PBEsol+DMFT predicts that vanadium substituting for zinc in ZnAl2O4 spinel (1 in 8) has a maximum long-time d-shell magnetic moment in the paramagnetic phase of 2.888 Bohr magnetons and a maximum instantaneous local moment of a d shell of 2.951 Bohr magnetons. PBEsol+DMFT gives a neutral tantalum-on-iron antisite defect (Ta_Fe) in rhombohedral Ta2Fe3Co in R-3m, #166 (24-atom cell) a maximum long-time d-shell magnetic moment in the paramagnetic phase of 0.855 Bohr magnetons and a maximum instantaneous local moment of a d shell of 1.980 Bohr magnetons.